First-principles data

Compound, Space group, System, Theory, Remark, WF [eV]
CuAsS, -, "(001) film, about 11 Å thick, with Ag for the outermost As", r²SCAN, -, 4.18
MnP-type NiGe, -, "(001) surface, 11.5 Å thick film", GGA-PBE, -, 4.36
HfZr2N3, "C2/m, No. 12", "(010) surface, 14.4 Å thick film", GGA-PBEsol, -, 3.18
Ag4Al, "R-3m, No. 166", "(10-11) surface, 5.0 Å thick film", GGA-PBEsol, -, 4.40
Zr3Ta2C5, "R-3m, No. 166", "(100) surface, 11.2 Å thick film", GGA-PBEsol, -, 4.24
WMoN, "Imma, No. 74", "(110) surface, 4.5 Å thick film", GGA-PBE, -, 4.17
marcasite-type FeSe2, Pnnm, "(100) surface, 11.8 Å film", LDA, doubtful, 4.94
TiHfCN, R3m, "(11-20) surface, 6.3 Å film", GGA-PBEsol, -, 3.45
TiNbCN, "R3m, No. 160", "(11-20) surface, 7.7 Å thick film", GGA-PBE, -, 3.33
TiTaAl2, "Pmmm, No. 47", "(110) surface, 6.9 Å thick film", r²SCAN, -, 4.50
Y2BNBr2, -, "P substituting for N in a sheet, 1 in 4", GGA-PBE, doubtful, 4.49
Au2Al, -, "(110) film, about 9 Å thick", GGA-PBE, -, 4.69
IrNiGe2, "Pmn21, No. 31", "(100) surface, 5.4 Å thick film", LDA, -, 4.96
PbGeSi6C6Sn2, "Pm, No. 6", "two-dimensional (2D) nanosheet, 1 layer thick", rVV10, doubtful, 3.90
Pt3Hg, "Pm-3m, No. 221", "(111) surface, 4.6 Å thick film", r²SCAN, -, 5.16
ordered PtSe0.5Te1.5, "Cm, No. 8", "(010) surface, 4.0 Å thick film", GGA-PBEsol, -, 4.23